Computed values

zero-bias junction of FE Hf₀.₅Zr₀.₅O₂(001) (Pca2_1) with Ti-terminated TiN(111) on both sides, 8 cation planes thick, ordered alloy, rock-salt TiN strained to fit the film, abrupt single-domain model, polarization counted from cubic fluorite, polarized from bottom to top, with one O vacancy between cation planes 5 and 6 from the bottom, on a site that is fourfold in the bulk, one per 79 Å², neutral cell
functional: PBEsol with a finer k-mesh on r2SCAN+rVV10 geometries
remark: not checked against measurements; the film became distorted at an interface
E_f(vacancy) (vs. O₂ at 0 K, uncorrected): 6.01 eV

ferroelectric o-phase (Pca21) HfO₂ (111) layer between two grounded Ru (0001) contacts, 6 cation planes thick, hcp Ru strained to fit the film, abrupt single-domain model, polarization counted from cubic fluorite, polarized from bottom to top, with one O vacancy just above cation plane 1 from the bottom (by its place in the cubic fluorite), on a site that is fourfold in the bulk, one per 45 Å², neutral cell
functional: PBEsol with a finer k-mesh on r2SCAN+rVV10 geometries
remark: not checked against measurements
E_f(vacancy) (vs. O₂ at 0 K, uncorrected): 4.63 eV

polar Pca2_1 Hf₀.₅Zr₀.₅O₂(001) slab between two IrAl(110) electrodes held at the same potential, 8 cation planes thick, ordered alloy, CsCl-type IrAl strained to fit the film, abrupt single-domain model, polarization counted from cubic fluorite, polarized from bottom to top, with one O vacancy in the outermost layer at the bottom interface, one per 79 Å², neutral cell
functional: r2SCAN+rVV10
remark: not checked against measurements
E_f(vacancy) (vs. O₂ at 0 K, uncorrected): 3.46 eV
ΔNe (Bader, defect to bottom electrode's own atoms): 1.17
defect-to-top-electrode electron transfer (Bader, electrode atoms only): 0.02

ferroelectric o-phase (Pca21) Hf₀.₅Zr₀.₅O₂ (001) layer between two grounded Mo (110) contacts, 8 cation planes thick, ordered alloy, bcc Mo strained to fit the film, abrupt single-domain model, polarization counted from cubic fluorite, polarized from bottom to top, with one O vacancy between cation planes 1 and 2 from the bottom, on a site that is fourfold in the bulk, one per 79 Å², neutral cell
functional: r2SCAN+rVV10
remark: not checked against measurements; the defect is spread over several sites
E_f(vacancy) (vs. O₂ at 0 K, uncorrected): 6.02 eV
ΔNe (Bader, defect to bottom electrode's own atoms): 0.56
defect-to-top-electrode electron transfer (Bader, electrode atoms only): 0.05